Calculated properties

r²SCAN+rVV10 predicts that monoclinic C7H13IO5 [C2] has a theoretical band gap of 4.03 eV. r²SCAN gives monoclinic K3BiPu2O9 [Cm] an energy above hull of 33 meV/atom, a cohesive energy of 4.76 eV/atom, a density of 6.52 g/cm³ and a formation energy with spin-orbit coupling of -2.335 eV/atom. r²SCAN predicts that orthorhombic La2RuIrIn4 [Amm2] has an absorption of a small sphere in water (400 to 700 nm) of 13 μm²/μm³ and an absorption of a small sphere in water (700 to 1350 nm) of 5.8 μm²/μm³. r²SCAN + SOC predicts that rhombohedral LaAuO2 [R-3m] has a valence spin splitting of 0.00 meV, a valence spin splitting coefficient α of 0.00 eV Å, a conduction spin splitting of 0.00 meV and a conduction spin splitting coefficient α of 0.00 eV Å. r²SCAN gives Ta4Ga2CN [P-3m1] a states at the Fermi level of 0.28 per eV per atom. r²SCAN predicts that Y6GeAs2S3 [C2/m] has a formation energy of -1.96 eV per atom. r²SCAN gives monoclinic YMg5Sn6 [C2/m] a states at Fermi level with spin-orbit coupling of 0.38 per eV per atom. r²SCAN predicts that hexagonal La10Ga3Bi3 [P-62m] has a theoretical band gap of 0.00 eV. r²SCAN predicts that the 119Sn Mössbauer spectrum of tetragonal BaIr2Sn2 [P4/nmm] has a mean isomer shift against CaSnO3 or SnO2 of 1.69 mm/s. r²SCAN predicts that NiZn3 [Pm-3m] has a mean Bader charge (Ni) of -0.29 e and a mean Bader charge (Zn) of 0.10 e. r²SCAN gives monoclinic Sr2Ge3O8 [P2_1/c] a formation energy of -2.33 eV per atom. r²SCAN+rVV10 gives Al2PuCl8 [C2/c] a nearest neighbours (Al–Cl) of 2.09 Å and a nearest neighbours (Pu–Cl) of 2.88 Å.